Within r2SCAN, MnVZr [No. 74] is found to have a nearest neighbours (V–V) of 2.58 Å, a nearest neighbours (V–Mn) of 2.59 Å and a nearest neighbours (Zr–V) of 3.01 Å. Within r2SCAN, Cu₂EuPbF₈ [No. 97] is found to have a nearest neighbours (Cu–F) of 1.94 Å, a nearest neighbours (Eu–F) of 2.40 Å and a nearest neighbours (Pb–F) of 2.53 Å.